DFT results

## Y6C2PS3 in C2/m
r2SCAN meta-GGA results
energy of formation: -1.79 eV per atom

## copper tungstate in P21/c
HSE06 hybrid DFT results
remark: not the ground state
energy of formation: -1.56 eV per atom
experimental value: CuWO4 (P-1): formation enthalpy = -1105 kJ/mol, or -1.9088 eV/atom (298 K)